Simulation summary

At the Boltzmann equation in PET-MAD, on a structure that the potential relaxed and DFT didn't level, GaGeO3 (P-31m) (temperature: 300) shows a share of the lattice thermal conductivity that is tunnelling between modes at 300 K by the Boltzmann equation in a learned potential of 1.72 %, a share of the heat-carrying phonons' scattering that is by four-phonon collisions at 300 K by the Boltzmann equation in a learned potential of 3.8 %, a free path beyond which half of the heat is carried at 300 K by the Boltzmann equation in a learned potential of 124.2 nm, a lattice thermal conductivity along a at 300 K by the Boltzmann equation in a learned potential of 25.92 W/(m K), a lattice thermal conductivity along b at 300 K by the Boltzmann equation in a learned potential of 25.92 W/(m K) and a lattice thermal conductivity along c at 300 K by the Boltzmann equation in a learned potential of 15.34 W/(m K).
At the r²SCANh level, SnCs₂As₂ (Ibam, #72) (remark: without LO-TO splitting) shows a highest zone-center phonon frequency of 232 cm-1.
According to r²SCAN+rVV10, In₂S₅ (C2/m, #12) has a density of 3.92 g/cm³, an energy above competing phases of 224 meV/atom and a cohesive energy of 3.28 eV/atom.
At the DD-RSH-CAM with spin-orbit coupling level, chalcopyrite ZnGeAs2 (I-42d) shows a calculated excess of the least direct gap over the band gap by DD-RSH-CAM of 0.00 eV.
According to Boltzmann equation in r²SCAN, CuTbOS (P4/nmm, #129) has a mean width of the phonons, as a share of their frequency, at 300 K by the Boltzmann equation in r2SCAN of 10.60 %.
At the r²SCAN+U level, V₄FeLi₃O₁₂ (C2, #5) shows a lowest optical vibration of 23 cm⁻¹.
According to DFT (r2SCAN), GaTiTaO6 (P42nm) has a volume of 10.7 Å³/atom.
At the DFT (r2SCAN) level, the (130) surface of Ag2O3 (Fdd2) shows a surface energy of 1.07 J/m2.
According to Boltzmann equation in r²SCAN+rVV10, Sn₂Zn₂Sb₃As (C2, #5) has a share of the lattice thermal conductivity that is tunnelling between modes at 300 K by the Boltzmann equation in r2SCAN of 0.81 %, a ratio of the best direction's lattice thermal conductivity to the worst's at 300 K by the Boltzmann equation in r2SCAN of 1.02, a lattice thermal conductivity in its worst direction at 300 K by the Boltzmann equation in r2SCAN of 10.87 W/(m K), a mean width of the phonons, as a share of their frequency, at 300 K by the Boltzmann equation in r2SCAN of 1.11 % and a mean lattice thermal conductivity in r2SCAN with dispersion forces at 300 K of 11.0 W/(m K).
At the DFT (r2SCAN) level, ordered TiGe₀.₅Si₁.₅ (C222₁, #20) shows a density of 4.84 g/cm³, an energy above competing phases of 65 meV/atom, a cohesive energy of 5.01 eV/atom and a states at Fermi level of 0.36 per eV per atom.
At the Boltzmann equation in the hybrid HSE06 level, YRbTe₂ (P6₃/mmc, #194) shows a share of the lattice thermal conductivity that is tunnelling between modes at 300 K by the Boltzmann equation in HSE06 of 3.59 %, a ratio of the lattice thermal conductivity in HSE06 at 300 K in the best direction to that in the worst of 2.06, a lattice thermal conductivity in HSE06 at 300 K in the worst direction of 1.27 W/(m K), a mean width of the phonons, as a share of their frequency, in HSE06 at 300 K of 1.6 % and a mean lattice thermal conductivity at 300 K by the Boltzmann equation in HSE06 of 2.17 W/(m K).
At the r²SCAN+rVV10 level, Pb₂CdBeAs₄ (I4̄2m, #121) shows a volume of 26.1 Å³/atom.
At the r²SCAN, from the optical spectrum level, cubic NbBaO₃ shows a plasma energy of the free electrons of 4.67 eV.
At the r²SCAN+rVV10 level, ordered CdTe₀.₂₅Se₀.₇₅ (P4̄3m, #215) shows a density of 5.65 g/cm³, an energy above competing phases of 11 meV/atom and a cohesive energy of 2.64 eV/atom.
According to hybrid DFT (HSE06), InNa₅O₄ (Pmmn, #59) has a volume of 15.3 Å³/atom.
At the TASK level, SiSe₂ (P4₂/nmc, #137) shows a calculated excess of the least direct gap over the band gap in TASK of 0.39 eV.
According to DFT (r2SCAN), Au₆PtBa₁₂ (R3̄, #148) has a volume of 43.5 Å³/atom.
At the DFT (PBEsol) level, Sr2ZnS3 (Pnma) shows a density of 4.09 g/cm³ and an energy above competing phases of 23 meV/atom.
According to DFT (r2SCAN), Ba3Ir2O9 (R-3m) has a largest atomic moment of 0.92 μB, a magnetisation of 0.00 T and a lead of parallel spins over the best other order of -139 meV per magnetic atom.
According to DFT (r2SCAN), a ZnV(101) slab (P4/mmm, #123) has a work function of 4.44 eV.
At the DFT (r2SCAN) level, an Al₄Fe₅(301) slab (I4/mmm, #139) shows a work function of 4.62 eV.
According to r²SCAN+rVV10, BiSb₂Te₃ (P3̄m1, #164) has a width of the hyperbolic range of photon energy of 0.00 eV, a chroma C* of 2, a lightness L* of 88, a redness a* of 0.00, a yellowness b* of -2 and a share of sunlight that a flat surface absorbs of 34 %.
According to r²SCAN+rVV10, Bi₂Pu (Cmcm, #63) has an energy above competing phases of -71 meV/atom, a cohesive energy of 3.49 eV/atom and a states at Fermi level of 0.74 per eV per atom.
At the r²SCAN+U level, SrNi2(PO4)2 (P-1) shows a free path beyond which half of the heat is carried at 300 K by the Boltzmann equation in r2SCAN+U of 23.0 nm and a share of the heat-carrying phonons' scattering that is by four-phonon collisions at 300 K by the Boltzmann equation in r2SCAN+U of 12.3 %.